DFT-LDA run on Ti4GaSiC2 (P-6m2) finished: density of states N(E) averaged over approximately E_F ± 0.4 eV = 0.385 states/eV per atom
r²SCAN run on Sc2C3N6 (R-3c), Ge substituting for C, 1 in 12 finished: calculated largest E_g near the Fermi energy = 3.076 eV, calculated energy of the lowest unoccupied state relative to the highest occupied state = 3.076 eV